Formula & Space group & Theory & Remark & E$_{onset}$ (direct absorption, α = 1/μm) [eV] & Calculated excess of the optical onset over the energy gap [eV] & E$_{onset}$ (direct absorption, α = 10/μm) [eV] & Optical absorption coefficient for vertical transitions at a wavelength of 589 nm [per μm] & Ideal solar cell efficiency η (thickness L = 0.5 μm, direct absorption) [%] \\
\hline
Li(N2H4)(BH4) & Cc & r2SCAN+rVV10 shifted to the HSE06 gap & - & 7.66 & 0.04 & 7.91 & 0.00 & 0.0 \\
Rb3BaMg2F9 & P-3m1 & r2SCAN shifted to the HSE06 gap & - & 8.48 & 0.24 & 9.68 & 0.00 & 0.0 \\
In$_{3}$SCl$_{7}$ & P3m1 & r2SCAN+rVV10 shifted to the HSE06 gap & - & 4.13 & 0.17 & 4.70 & 0.00 & 0.0 \\
praseodymium formate & R3m & r2SCAN shifted to the HSE06 gap & 4f levels left out & 6.25 & 0.18 & 7.07 & 0.00 & 0.0 \\
C$_{12}$H$_{15}$ClO$_{3}$S & C2 & r2SCAN+rVV10 shifted to the HSE06 gap & - & 4.70 & 0.10 & 4.75 & 0.00 & 0.0 \\
Li$_{4}$Y$_{3}$BiSe$_{8}$ & R-3m & r2SCAN shifted to the HSE06 gap & - & 3.01 & 0.40 & 3.48 & 0.00 & 3.9 \\
GdAgP$_{4}$O$_{12}$ & P2$_{1}$/c & r2SCAN shifted to the HSE06 gap & - & 6.52 & 0.84 & 8.39 & 0.00 & 0.0 \\
sodium lutetium sulfide & R-3m & r2SCAN shifted to the HSE06 gap & - & 4.34 & 1.06 & 4.39 & 0.00 & 0.0 \\
Fe(TeO3)F & P21/c & r2SCAN+U shifted to the HSE06 gap & - & 3.71 & 0.08 & 3.80 & 0.00 & 0.5 \\
LiReO$_{2}$F$_{4}$ & P-42$_{1}$m & r2SCAN+rVV10 shifted to the HSE06 gap & - & 5.01 & 0.00 & 5.89 & 0.00 & 0.0 \\
Rb$_{2}$Ni(CO$_{3}$)$_{2}$ & R-3m & r2SCAN+U shifted to the HSE06 gap & - & 5.06 & 0.50 & 6.00 & 0.00 & 0.0 \\
GdHBrF & R-3m & r2SCAN+rVV10 shifted to the HSE06 gap & - & 5.52 & 0.09 & 5.84 & 0.00 & 0.0 \\
CsLi$_{2}$BS$_{3}$ & Pnma & r2SCAN shifted to the HSE06 gap & - & 4.36 & 0.22 & 4.64 & 0.00 & 0.0 \\
C4H16B10 & C2/c & r2SCAN+rVV10 shifted to the HSE06 gap & - & 7.16 & 0.06 & 7.42 & 0.00 & 0.0 \\
InV(BF$_{4}$)F$_{2}$ & P1 & r2SCAN+U+rVV10 shifted to the HSE06 gap & - & 3.92 & 0.46 & 5.24 & 0.00 & 0.3 \\
NaFe(SO$_{4}$)F·2H$_{2}$O & P2$_{1}$/m & r2SCAN+U shifted to the HSE06 gap & - & 6.15 & 1.85 & 6.94 & 0.00 & 0.0 \\
Li$_{2}$CaPbBr$_{6}$ & R3 & r2SCAN+rVV10 shifted to the HSE06 gap & - & 4.62 & 0.12 & 4.86 & 0.00 & 0.0 \\
Cs2Co3F8 & C2/m & r2SCAN+U shifted to the HSE06 gap & - & 5.32 & 0.62 & 8.29 & 0.00 & 0.0 \\
Pb2P2S6 & P21/c & r2SCAN shifted to the HSE06 gap & - & 3.18 & 0.19 & 3.51 & 0.00 & 2.7 \\
Na$_{3}$Sc$_{3}$SnO$_{8}$ & R-3m & r2SCAN shifted to the HSE06 gap & - & 5.21 & 0.17 & 6.29 & 0.00 & 0.0 \\
ReP$_{2}$O$_{7}$ & P-1 & r2SCAN shifted to the HSE06 gap & - & 3.48 & 0.14 & 3.81 & 0.00 & 1.4 \\
CsKLiI3 & Cmcm & r2SCAN+rVV10 shifted to the HSE06 gap & - & 5.06 & 0.08 & 5.88 & 0.00 & 0.0 \\
rubidium chromate & Pnma & r2SCAN shifted to the HSE06 gap & - & 4.64 & 0.04 & 4.69 & 0.00 & 0.0 \\
CsSi$_{2}$BO$_{6}$ & I4$_{1}$/acd & r2SCAN shifted to the HSE06 gap & - & 8.31 & 1.14 & 9.09 & 0.00 & 0.0 \\
K$_{3}$Zr(SO$_{4}$)F$_{5}$·H$_{2}$O & P2$_{1}$/c & r2SCAN shifted to the HSE06 gap & - & 7.30 & 0.00 & 8.95 & 0.00 & 0.0 \\
CuNiF$_{4}$ & Pc & r2SCAN+U shifted to the HSE06 gap & - & 4.54 & 0.11 & 5.29 & 0.00 & 0.0 \\
NaBrO2·3H2O & P-1, no. 2 & r2SCAN+rVV10 shifted to the HSE06 gap & - & 4.56 & 0.70 & 5.99 & 0.00 & 0.0 \\
C$_{20}$H$_{16}$N$_{2}$ & P2$_{1}$ & r2SCAN+rVV10 shifted to the HSE06 gap & - & 3.17 & 0.03 & 3.62 & 0.00 & 3.0 \\
In$_{2}$PaNbO$_{8}$ & Cmmm & r2SCAN shifted to the HSE06 gap & - & 4.62 & 0.43 & 5.04 & 0.00 & 0.0 \\
SiPN3 & Cc & r2SCAN shifted to the HSE06 gap & - & 5.58 & 0.18 & 6.43 & 0.00 & 0.0 \\
CoRe$_{2}$O$_{8}$·4H$_{2}$O & P-1 & r2SCAN+U+rVV10 shifted to the HSE06 gap & - & 4.06 & 0.12 & 4.79 & 0.00 & 0.0 \\
YBiFe$_{6}$(BO$_{3}$)$_{8}$ & P2 & r2SCAN+U shifted to the HSE06 gap & - & 3.67 & 0.13 & 4.02 & 0.00 & 0.7 \\